Computed values

| Crystal | Case | Functional | Remark | Smallest pseudocubic lattice constant [angstrom] | Middle pseudocubic lattice parameter [angstrom] | Longest pseudocubic axis [angstrom] |
|---|---|---|---|---|---|---|
| Sn-doped Pbcn ZrO2 (18.8 cat.% Sn) | relaxed lattice parameters and positions (zero stress), one Zr26Sn6O64 SQS, no configurational averaging | DFT-PBEsol | not checked against measurements | 4.963 | 5.194 | 5.669 |